Calculated properties

- CaB2C2 in I4/mcm: HSE06, without spin-orbit coupling calculated band gap in the photodiode 0.98 eV
- Ba2CoO3 in Immm: r2SCAN+rVV10, with HSE06's ε∞ static dielectric constant 21.8
- hexagonal LaAl₅ in P6/mmm, No. 191: r2SCAN meta-GGA calculated band gap 0.00 eV
- tetragonal AgCu₂AsTe₄ in I4̄, No. 82: r2SCAN meta-GGA net magnetic moment 0.00 μB/atom
- tetragonal Al₂TeSe₂ in I4₁md, No. 109: the Bethe-Salpeter equation (on r2SCAN's bands) binding energy of the lowest singlet exciton by the Bethe-Salpeter equation 0.383 eV, height of the lowest singlet exciton above the lowest triplet 271.1 meV, best-polarised oscillator strength of the first bright exciton 2.0 per nm³, total oscillator strength of the first bright exciton 1.36 per nm³, separation of the lowest singlet from the first that isn't dark 0.000 meV, height of the first bright exciton above the lowest singlet 154 meV
- triclinic Li₃NiFe₄O₈ in P1, No. 1: r2SCAN+U shear modulus 91 GPa, Young's modulus 228 GPa
- tetragonal LaCoSiN in P4/nmm, No. 129: r2SCAN meta-GGA formation energy -1.12 eV/atom
- rhombohedral Cu₂Ni₃Se₈ in R3̄m, No. 166: r2SCAN meta-GGA bulk modulus 79 GPa